DFT results

crystal	symmetry	system	functional	result
Si2 Te1	Cmcm, #63	at 2 gigapascals	r2SCAN+rVV10	lowest optical-branch frequency at the BZ center (negative for an imaginary mode) 34.52 cm^-1
Al2 As3 Ga4 P3	P-4m2, #115	-	PET-OMat-S (machine-learned potential)	formation energy from the elements -0.4 eV per atom